Task: estimate the r2SCAN meta-GGA result for vacancy-mediated migration of Au in osmium in P6_3/mmc (substitutional on the Os site, paired with V_Os).
Answer: net Bader charge of the Au atom in the transition state -0.39 e, transition-state gold magnetic moment 0 μ_B, saddle-point relaxation volume 1.9 Å3 and d_min(Au-Os) at the TS 2.69 angstrom

Task: estimate the r2SCAN meta-GGA result for a gold atom occupying a nitrogen lattice site in Ta4N3 in I4/mmm, No. 139 (vacancy-ordered rock-salt structure, the lowest of the inequivalent sites).
Answer: q_Bader(Au) -1.50 e, atomic magnetic moment of gold 0 μ_B, V_rel 18.8 Å3, d_min(Au-Ta) 2.47 angstrom and d_min(Au-N) 3.11 angstrom

Q: What does r2SCAN meta-GGA give for Au on N's site in TaN in P-62m?
A: The q_Bader(Au) is -1.38 e, the atomic magnetic moment of gold is 0 μ_B, the V_rel is 17.8 Å3, the d_min(Au-Ta) is 2.31 angstrom and the d_min(Au-N) is 2.82 angstrom.

Task: estimate the r2SCAN meta-GGA result for Au migration by the vacancy mechanism in RhAl in Pm-3m (on Rh's site, paired with a vacancy of Rh).
Answer: net Bader charge of the Au atom in the transition state -2.01 e, transition-state gold magnetic moment 0 μ_B, saddle-point relaxation volume 7.7 Å3, d_min(Au-Al) at the TS 2.60 angstrom and d_min(Au-Rh) at the TS 2.94 angstrom